Computed values

[DFT-r2SCAN] barium tin telluride (BaSnTe₂) [R3̄m]: electron effective mass m* = 0.23 m_e
[DFT-PBEsol] Ca4GeTe5 [I4/mmm]: electron effective mass m* = 0.16 m_e
[rVV10] Zr₂TiS₃Se₃ [P3m1] (remark: doubtful: the gap is so narrow that the bands may be inverted): electron effective mass m* = 0.85 m_e
[MGGAC] barium beryllium tin oxide (BaBeSnO₄) [Cm]: electron effective mass m* = 0.48 m_e